DFT results

ordered ZnSe0.25S0.75 in Cm by DFT (PBEsol) -> formation enthalpy -0.8 eV/atom
Rb2AgNbS4 in Fddd by PET-OMat-S (machine-learned potential) -> formation enthalpy -1.0 eV/atom
CoPtNi2 in I4/mmm by PET-OMat-S (machine-learned potential) -> formation enthalpy -0.1 eV/atom
Cu-In compound Cu7In6 in R-3m by AM05 (remark: doubtful: it includes the strain energy of another functional's geometry) -> formation enthalpy 0.0 eV/atom
AsGa4In4P7 in Cm by LAK (remark: doubtful: it includes the strain energy of another functional's geometry) -> formation enthalpy -0.5 eV/atom
Mg2O8Sb2Sr in P-3 by MACE-MPA-0 (machine-learned potential) -> formation enthalpy -2.1 eV/atom
CaF12Sb2 in P-1 by r2SCAN+rVV10 -> formation enthalpy -2.9 eV/atom
Mg-Co compound Mg4Co in C2/c by MACE-MPA-0 (machine-learned potential) -> formation enthalpy 0.1 eV/atom
Sc-Pd-Cu compound Sc2PdCu in P4/mmm by PET-OMAD-S (machine-learned potential) -> formation enthalpy -0.6 eV/atom
K5LiSb2 in R-3m by MACE-MPA-0 (machine-learned potential) -> formation enthalpy -0.4 eV/atom
KBaSb (potassium barium antimonide) in P6_3/mmc by AM05 -> formation enthalpy -0.9 eV/atom
Cu-Au compound Cu2Au7 in P-31m by hybrid DFT (HSE06) (remark: doubtful: it includes the strain energy of another functional's geometry) -> formation enthalpy 0.0 eV/atom
In4Ga4As3Sb5 in Cm by hybrid DFT (HSE06) -> formation enthalpy -0.3 eV/atom
Cd3Mg2S3Se2 in Imm2 by MACE-MPA-0 (machine-learned potential) -> formation enthalpy -0.9 eV/atom
Hf4SeS3Te4 in Cm by MS1 (remark: doubtful: it includes the strain energy of another functional's geometry) -> formation enthalpy -1.2 eV/atom
Br5ClCs2Ir in I4mm by MACE-MPA-0 (machine-learned potential) -> formation enthalpy -1.2 eV/atom
Br2Cl4PtRa in C2 by mBEEF -> formation enthalpy -1.4 eV/atom
AsCaNNi in P4/nmm by r2SCAN+rVV10 -> formation enthalpy -0.8 eV/atom
Pd-Ni-Zn compound Pd3NiZn2 in Cmmm by hybrid DFT (HSE06) (remark: doubtful: it includes the strain energy of another functional's geometry) -> formation enthalpy -0.6 eV/atom
TaMo3W4B4 (tantalum molybdenum tungsten boride) in Amm2 by DFT (r2SCAN) -> formation enthalpy -0.4 eV/atom
CdMg3Zn2Te6 in Cm by DFT (LDA) (remark: doubtful: it includes the strain energy of another functional's geometry) -> formation enthalpy -0.6 eV/atom
AsBa2P2Sb3 in P1 by PET-OMAD-S (machine-learned potential) -> formation enthalpy -0.5 eV/atom
Ti-Ta-Pt-Al compound TiTaPtAl3 in Amm2 by r2SCAN+SOC -> formation enthalpy -0.6 eV/atom
Ru-Co-Cu-Au compound RuCoCu4Au3 in Imm2 by DFT (PBEsol) -> formation enthalpy 0.2 eV/atom